Compound & Symmetry & Case & Theory & Result \\
\hline
cubic CoCuScSn & #216 & neutral Co vacancy defect, 32-atom simulation cell & TPSS & density of states within about 0.4 eV of the Fermi level 0.696 states/eV per atom \\
monoclinic CrN2W & #8 & - & PBEsol & lattice constant a 4.909 Å; lattice constant b 2.875 Å; lattice constant c 5.509 Å \\
orthorhombic IrSiTa & #62 & (110) facet, t_film = 9.7 Å & r²SCAN+SOC & surface energy 2.9 J/m² \\
rhombohedral Rh3Sn4 & #166 & (10-11) facet, t_film = 10.5 Å & r²SCAN & density of states within about 0.2 eV of the Fermi level 0.529 states/eV per atom \\